Computed values

At the r²SCAN+D3(BJ) level, orthorhombic TaNbW2Se8 (tantalum niobium tungsten selenide) (space group Pmm2) shows an electronic density of states near the Fermi level (within about 0.4 eV) of 0.333 states/eV per atom.
At the r²SCAN+D3(BJ)-ATM level, orthorhombic Nb3CN2 (space group Amm2) shows an electronic density of states near the Fermi level (within about 0.4 eV) of 0.400 states/eV per atom.
According to r²SCAN+rVV10, a neutral Pd antisite on the Ta site (PdTa) in monoclinic Ta2PdSe6 (tantalum palladium selenide) (space group C2/m) (27-site supercell) has an electronic density of states near the Fermi level (within about 0.4 eV) of 0.246 states/eV per atom.
At the LDA level, a neutral Zr self-interstitial (Zr_i) in trigonal ZrTe2 (zirconium(IV) telluride) (space group P-3m1) ((0001)-oriented, in-plane biaxial strain of +1%, supercell size 27 atoms) shows an electronic density of states near the Fermi level (within about 0.4 eV) of 0.412 states/eV per atom.
According to vdW-DF, monoclinic WReS2Se2 (space group Pm) has an electronic density of states near the Fermi level (within about 0.4 eV) of 0.396 states/eV per atom.
According to PBE, an Au atom occupying a Pt lattice site (AuPt) in trigonal platinum dibismuthide (space group P31m) (1 of 9 replaced) (remark: doubtful: the average over energy may be far from the value at the Fermi level itself, and can even change the other way) has an electronic density of states near the Fermi level (within about 0.4 eV) of 0.441 states/eV per atom.
According to r²SCAN+rVV10, a neutral W vacancy in TaWSe4 (space group P-6m2) (24-atom cell) (remark: doubtful) has an electronic density of states near the Fermi level (within about 0.4 eV) of 0.667 states/eV per atom.
According to PBE, the (10-10) hexagonal close-packed platinum surface (9.6-Å-thick slab) has an electronic density of states near the Fermi level (within about 0.4 eV) of 1.284 states/eV per atom.
According to PBEsol, a Zr atom occupying a Sr lattice site (ZrSr) in CaCu5-type SrCu5 (doped with 16.7% zirconium) has an electronic density of states near the Fermi level (within about 0.4 eV) of 0.467 states/eV per atom.
At the PBE level, a Cu atom occupying an Ag lattice site (CuAg) in tetragonal Ta2AgAl5 intermetallic (space group P4/mmm) (1 of 4 replaced) shows an electronic density of states near the Fermi level (within about 0.4 eV) of 0.524 states/eV per atom.
According to PBE+D3(BJ), a neutral Si-site vacancy (VSi) (site 3 of 4) in monoclinic GeSi4C4Sn (space group Cm) (30-site supercell) has an electronic density of states near the Fermi level (within about 0.4 eV) of 0.105 states/eV per atom.
According to rev-vdW-DF2, SrNbO3 (space group C2/m) has an electronic density of states near the Fermi level (within about 0.4 eV) of 0.247 states/eV per atom.
At the r²SCAN+SOC level, NbMoS2Se2 (space group P-6m2) shows an electronic density of states near the Fermi level (within about 0.4 eV) of 0.368 states/eV per atom.
According to PBEsol, an Ag atom occupying an Au lattice site (AgAu) in beta-Ti3Au (space group Pm-3n) (doped with 12.5% silver) has an electronic density of states near the Fermi level (within about 0.4 eV) of 1.105 states/eV per atom.
According to PBE, a Sn atom occupying a Ga lattice site (SnGa) in orthorhombic CaGa intermetallic (space group Cmcm) (doped with 8.33% tin) has an electronic density of states near the Fermi level (within about 0.4 eV) of 0.522 states/eV per atom.
At the r2SCAN level, a neutral Au antisite on the Th site (AuTh) in tetragonal ThAu2Al2 intermetallic (space group P4/nmm) (30-site supercell) shows an electronic density of states near the Fermi level (within about 0.4 eV) of 0.404 states/eV per atom.